PET-MAD (a learned potential) predicts that sulfur diffusion via Si¹⁺–Si¹⁺–O in model D of the Si(110)/SiO₂ interface (entry 17, d(Si–Si) = 2.40 Å, ∠Si–O–Si = 128°) at an applied strain of +4.9% has an energy change ΔE of the diffusion jump of 2.48 eV and an activation energy for migration of 3.65 eV. HSE06 predicts that the Si³⁺–Si³⁺–O jump of O in SiO₂/Si(001) interface model B (entry 2, 2.26 Å Si–Si bond, 125° Si–O–Si angle) has an energy change ΔE of the diffusion jump of 6.28 eV and an activation energy for migration of 7.20 eV. HSE06 (CP2K, on relaxed structures) gives the Si⁰→Si³⁺→O hop of arsenic in model C of the Si(110)/SiO₂ interface with a net charge of +1 (entry 9: Si-Si distance 2.34 Å, Si-O-Si angle 134°) an energy change ΔE of the diffusion jump of 0.788 eV and an activation energy for migration of 1.30 eV. r2SCAN (VASP, on a learned potential's structure) gives N moving from one O to the next past their shared Si⁴⁺ in model A of non-crystalline SiO₂ (around site 2, with Si-O-Si angles of 119° and 171°) an energy change ΔE of the diffusion jump of -0.0465 eV and an activation energy for migration of 2.49 eV. HSE06 (VASP, on a learned potential's structure) gives Sb migration along Si²⁺–Si³⁺–O at the Si(001)/SiO₂ interface (model B, entry 6, Si–Si bond length 2.32 Å, Si–O–Si bond angle 137°) an energy change ΔE of the diffusion jump of 0.254 eV and an activation energy for migration of 0.254 eV. PET-MAD (a learned potential) gives P diffusion via the C–O–Si⁴⁺ path at a +4.4%-strained Si(110)/SiO₂ interface (model A, C on a Si³⁺ site, across site 19, ∠Si–O–Si = 143°) an energy change ΔE of the diffusion jump of 3.45 eV and an activation energy for migration of 4.08 eV. r2SCAN (VASP, on a learned potential's structure, spin orbit: False) gives Ge hopping along Ge(for Si⁰)-C(for Si¹⁺)-NH(for O) at a Si(110)/SiO2 interface, model A (entry 46: Si-Si 2.36 Å, Si-O-Si 146°) at +1.4% strain an energy change ΔE of the diffusion jump of -1.23 eV and an activation energy for migration of 2.01 eV. HSE06 (CP2K, on a learned potential's structure) gives amorphous SiO₂ model A with Cs migrating along NH-Si(IV)-O around site 116 (NH substituted for one O, Si-O-Si angles 154° and 141°) an energy change ΔE of the diffusion jump of 1.34 eV and an activation energy for migration of 4.25 eV. PET-MAD (a learned potential) gives Be diffusion hop via Si⁰–Si³⁺–O at the strained SiO₂/Si(001) interface (ε = -1.5%, model B, entry 5: d(Si–Si) = 2.34 Å, ∠Si–O–Si = 137°) an energy change ΔE of the diffusion jump of -0.339 eV and an activation energy for migration of 0.193 eV. PET-MAD (a learned potential) gives Si migration along O-Si⁴⁺-O at the Si(001)/SiO₂ interface under +0.7% strain (model A, around site 32, Si-O-Si angles 167° and 165°) an energy change ΔE of the diffusion jump of 0.268 eV and an activation energy for migration of 0.647 eV. PET-MAD (a learned potential) gives N hopping along CH2(for O)-Si⁴⁺-CH2(for O) at a Si(110)/SiO2 interface, model A (around 4: Si-O-Si 128° and 177°) at -1.2% strain an energy change ΔE of the diffusion jump of 0.409 eV and an activation energy for migration of 1.73 eV. PET-MAD (a learned potential) predicts that N hopping along Ge(for Si²⁺)-B(for O)-Si⁴⁺ at a Si(001)/SiO2 interface, model B (across 26: Si-O-Si 153°) at +7.0% strain has an energy change ΔE of the diffusion jump of -0.803 eV and an activation energy for migration of 1.88 eV. HSE06 predicts that Pt hopping along Si⁴⁺-O-Si⁴⁺ in amorphous SiO2, model A (across 18: Si-O-Si 132°) has an energy change ΔE of the diffusion jump of 0.637 eV and an activation energy for migration of 0.922 eV. PET-MAD (a learned potential) gives H migration along O–Al–O (Al substituting for Si⁴⁺) in amorphous SiO₂ under +3.0% strain (model A, site 12, Si–O–Si angles 123° and 154°) an energy change ΔE of the diffusion jump of 0.282 eV and an activation energy for migration of 0.711 eV. HSE06 predicts that Ga diffusion along the Si³⁺-Si³⁺-O path at the Si(001)/SiO₂ interface (model B, entry 1, Si-Si bond length 2.26 Å, Si-O-Si bond angle 123°) has an energy change ΔE of the diffusion jump of 1.36 eV and an activation energy for migration of 1.36 eV. r2SCAN (CP2K, relaxed) predicts that the Pb atom moving along the interfacial Si(II)–O–Si(IV) linkage (across 15, 142° Si–O–Si angle) in Si(001)/SiO₂ with interface roughness has an energy change ΔE of the diffusion jump of 0.515 eV and an activation energy for migration of 0.515 eV. PET-MAD (a learned potential) gives B migration in charge state +1 along O-Si⁴⁺-O at a thick rough Si(001)/SiO₂ interface under -5.0% strain (model C, around site 32, Si-O-Si angles 147° and 149°) an energy change ΔE of the diffusion jump of -0.293 eV and an activation energy for migration of 1.98 eV. PET-MAD (a learned potential) gives Al migration along O-Si⁴⁺-O in a-SiO₂ (model B, around site 1, Si-O-Si angles 117° and 130°) an energy change ΔE of the diffusion jump of -1.04 eV and an activation energy for migration of 0.432 eV. r2SCAN (VASP, on a learned potential's structure) predicts that Se migration along the Si⁰-Si²⁺-O path at the Si(001)/SiO₂ interface under -1.5% strain (model B, entry 21, Si-Si bond length 2.35 Å, Si-O-Si bond angle 142°) has an energy change ΔE of the diffusion jump of 2.60 eV and an activation energy for migration of 3.57 eV. PET-MAD (a learned potential) predicts that the O–Si(IV)–O jump of phosphorus around site 5 in model A of amorphous SiO₂ (net charge +1, ∠Si–O–Si = 119° and 156°) has an energy change ΔE of the diffusion jump of 0.747 eV and an activation energy for migration of 1.81 eV. PET-MAD (a learned potential) gives C diffusing via O-Si⁴⁺-O in a-SiO₂ (model C, site 33, Si-O-Si bond angles of 126° and 155°) an energy change ΔE of the diffusion jump of 0.398 eV and an activation energy for migration of 3.03 eV. PET-MAD (a learned potential) predicts that S hopping along Si⁰-Si²⁺-CH2(for O) at a Si(111)/SiO2 interface, model C (entry 45: Si-Si 2.42 Å, Si-O-Si 139°) has an energy change ΔE of the diffusion jump of 0.740 eV and an activation energy for migration of 3.22 eV. HSE06 (CP2K, on a learned potential's structure) predicts that the Si⁰–Si³⁺–S diffusion pathway of phosphorus, with sulfur in place of oxygen, for entry 43 (2.37 Å Si–Si bond, 145° Si–O–Si angle) in model A of the Si(110)–SiO₂ interface under an applied strain of +5.0% has an energy change ΔE of the diffusion jump of 1.12 eV and an activation energy for migration of 1.12 eV. PET-MAD (a learned potential) gives O hopping along C(for Si²⁺)-CH2(for O)-Si⁴⁺ at a Si(001)/SiO2 interface, model B (across 30: Si-O-Si 160°) an energy change ΔE of the diffusion jump of -1.61 eV and an activation energy for migration of 1.73 eV. HSE06 gives O hopping along Si⁰-Si²⁺-SiH2(for O) at a thick Si(001)/SiO2 interface, model F (entry 52: Si-Si 2.33 Å, Si-O-Si 155°) at +1.3% strain an energy change ΔE of the diffusion jump of -0.383 eV and an activation energy for migration of 1.55 eV. PET-MAD (a learned potential) gives the Ga jump along O-Sc-O, with Sc replacing Si⁴⁺, at the model C Si(110)/SiO₂ interface (around site 1, ∠Si-O-Si = 123° and 144°) an energy change ΔE of the diffusion jump of 0.223 eV and an activation energy for migration of 0.358 eV. HSE06 (VASP, on relaxed structures) predicts that Ge migrating via a Si⁴⁺-N-Si⁴⁺ linkage, with N on the O site, in model G of the amorphous SiO₂ network (across linkage 21, Si-O-Si 130°) has an energy change ΔE of the diffusion jump of -2.04 eV and an activation energy for migration of 0.214 eV. PET-MAD (a learned potential) predicts that Ge hopping along O-Si⁴⁺-CH2(for O) at a Si(110)/SiO2 interface, model D (around 6: Si-O-Si 127° and 123°) has an energy change ΔE of the diffusion jump of -0.272 eV and an activation energy for migration of 0.625 eV. r2SCAN (VASP, relaxed) predicts that O hopping along Ge(for Si⁰)-Si²⁺-CH2(for O) at a Si(111)/SiO2 interface, model C (entry 45: Si-Si 2.42 Å, Si-O-Si 139°) with charge +1 has an energy change ΔE of the diffusion jump of 1.35 eV and an activation energy for migration of 3.74 eV. PET-MAD (a learned potential) gives B hop along Si(II)-N-Si(IV) (N on the O site, SiO₂/Si(001) interface, model B, across site 29, θ(Si-O-Si) = 160°, strain ε = +7.0%) an energy change ΔE of the diffusion jump of 0.223 eV and an activation energy for migration of 1.61 eV. r2SCAN (CP2K, on a learned potential's structure) predicts that migration of fluorine via Si⁰–Si³⁺–O in model H of the thick SiO₂/Si(001) interface (entry 22: d(Si–Si) = 2.42 Å, ∠Si–O–Si = 142°) has an energy change ΔE of the diffusion jump of -0.339 eV and an activation energy for migration of 2.04 eV. HSE06 gives the Tl hop via O-Si⁴⁺-O (Si(001)/SiO₂ interface, model A, around site 30, ∠Si-O-Si 161°/154°, strain +5.5%) an energy change ΔE of the diffusion jump of 0.113 eV and an activation energy for migration of 0.3 eV.